Calculations on a neutral missing S atom (V_{S}) (next to 3 Cd and 1 Mg) in ordered Cd0.25Mg0.75S0.75Te0.25 (P3m1) (32-atom simulation cell, with respect to the elemental phases) with PET-MAD-S 1.6 (machine-learned potential) yield a formation energy of 3.68 eV.
Calculations on a neutral Ir-on-Si antisite defect (Ir_{Si}) (5-fold site) in LaIrSi3 (lanthanum iridium silicide) (I4mm) (25-atom simulation cell, with respect to the elemental phases) with DFT (r2SCAN) yield a formation energy of -0.40 eV.
Calculations on a neutral Te-on-Se antisite defect (Te_{Se}) (next to 4 Cd) in ordered Cd0.6Hg0.4Se0.4Te0.6 (Cm) (30-atom simulation cell, with respect to the elemental phases) with PBE+D3(BJ) (remark: doubtful: it includes the strain energy of another functional's geometry) yield a formation energy of 0.38 eV.
With PET-OMAD-S (machine-learned potential), we obtain for a neutral native In interstitial (In_{i}) in As1 Ga1 In2 Sb2 (P3m1) (24-atom simulation cell, with respect to the elemental phases) a formation energy of 1.21 eV.
Calculations on a neutral missing O atom (V_{O}) in N1 Na1 O2 (Imm2) (32-atom simulation cell, with respect to the elemental phases) with DFT-LDA (remark: doubtful: it includes the strain energy of another functional's geometry) yield a formation energy of 3.37 eV.
With DFT (PBEsol), we obtain for a neutral missing O atom (V_{O}) (2-fold site) in wolframite-type ZnWO4 (24-atom simulation cell, with respect to the elemental phases) a formation energy of 5.84 eV.
With DFT (r2SCAN), we obtain for the neutral Cu interstitial (Cu_{i}) in YSc5In2N8 (yttrium scandium indium nitride) (R3m) (48-atom simulation cell, with respect to the elemental phases) a formation energy of 4.84 eV.
With PET-OMat-S (machine-learned potential), we obtain for a neutral native P interstitial (P_{i}) in GaP (gallium phosphide) (R-3m) (supercell of 28 atoms, under gallium-rich conditions) a formation energy of 3.30 eV.
Calculations on a neutral missing Al atom (V_{Al}) (next to 4 As) in ordered AlAs0.5Sb0.5 (P-4m2) (32-atom simulation cell, with respect to the elemental phases) with DFT (PBE) yield a formation energy of 3.37 eV.
Calculations on a neutral missing Pb atom (V_{Pb}) (site 1 of 4) in Pb4 S4 Sn1 Te1 (Cm) (30-atom simulation cell, with respect to the elemental phases) with PET-OMAD-S (machine-learned potential) yield a formation energy of 1.20 eV.
Calculations on a neutral missing Br atom (V_{Br}) (3-fold site) in SrBr2 (strontium bromide) (Pnma) (supercell of 24 atoms, under bromine-rich conditions) with RPBE (remark: doubtful: it includes the strain energy of another functional's geometry) yield a formation energy of 4.97 eV.
With DFT (PBEsol), we obtain for a neutral missing Rh atom (V_{Rh}) in intermetallic RhAl3 (Pm-3m) (supercell of 32 atoms, under rhodium-rich conditions) a formation energy of 2.56 eV.
Calculations on a neutral native Ca interstitial (Ca_{i}) in CaS (calcium sulfide) (R-3m) (Ca-rich chemical potentials, 32 atoms per supercell, biaxial ε_∥ = +1.2% in (111)) with DFT (PBEsol) (remark: doubtful: it includes the strain energy of another functional's geometry) yield a formation energy of 3.55 eV.
Calculations on a neutral As-on-Al antisite defect (As_{Al}) (site 2 of 2) in ordered Ga0.25Al0.75Sb0.5As0.5 (Amm2) (32-atom simulation cell, with respect to the elemental phases) with DFT (PBEsol) yield a formation energy of 1.65 eV.
With DFT (PBE), we obtain for a neutral missing Mn atom (V_{Mn}) in pyrochlore In2Mn2O7 (44-atom simulation cell, with respect to the elemental phases) (remark: doubtful: it includes the strain energy of another functional's geometry) a formation energy of 10.50 eV.
With PET-MAD-S 1.6 (machine-learned potential), we obtain for a neutral native Zr interstitial (Zr_{i}) in intermetallic Hf2Zr3Pb (P-6m2) (24-atom simulation cell, with respect to the elemental phases) a formation energy of 4.11 eV.